* amorphous InGaZnO4, O atom (bonded to 1 In, 1 Ga and 2 Zn; 3.43 Å from the defect) at an O vacancy holding two H (charge +2; as one H on metal and a hydroxyl; the missing O was bonded to 3 In and 1 Ga; nearest metals In at 2.1 Å, In at 2.2 Å, Ga at 2.3 Å, In at 2.4 Å and Ga at 3.4 Å): LAK on r2SCAN geometries (remark: such values missed their lab check; a learned potential made the glass) quadrupole coupling C_Q of ¹⁷O -2.44 MHz